## LaYAu2Ge2 [Imm2]
HSE results
remark: doubtful: it includes the strain energy of another functional's geometry
mixing enthalpy with respect to P63/mmc LaAuGe and P63/mmc YAuGe: 13.89 meV atom⁻¹